formula	system	method	remark	harmonic frequency [cm^-1]	harmonic freq. (deuterated, H → D) [cm^-1]
hydroxylated α-cristobalite SiO$_{2}$(101) (single silanols, 4.9 OH/nm²)	band of the Si-O stretch of OH bonded to Hf and Si (one mode per cell) at the reacting site after the step Hf-O-H* + ZnEt2 → Hf-O-ZnEt* + C2H6 (earlier: HfCl4 binds at O-H and loses Cl as HCl, then H2O replaces the grafted group's Cl with OH, releasing HCl (three times)), 1.6 nm² cell	r2SCAN+rVV10	such values missed their lab check in r2SCAN+rVV10; the product may have lower forms	849	857